Zr3SnSi4S2O14 (Pm) by PBE -> volume 12.9 Å^3/atom
TiPdSi2 (Pmc21) by PET-OMat-S (machine-learned potential) -> Voigt–Reuss–Hill shear modulus 45.32 GPa, aggregate Young's modulus Y (VRH) 122.6 GPa
FeMgB₄ (P6/mmm, #191), In-on-Mg substitution (InMg), substituted fraction x = 1/4 by PBE -> DOS near E_F (about ±0.4 eV) 0.424 states/eV per atom, DOS spin polarization near E_F -18.38 %, net spin magnetization integrated over the cell 10.2 Bohr magnetons, maximum spin magnetic moment on a single atom 2.284 Bohr magnetons
BaSrCa4F12 (C2/m) by PET-MAD-S 1.6+D3(BJ) (machine-learned potential) -> formation energy from the elements -4.26 eV/atom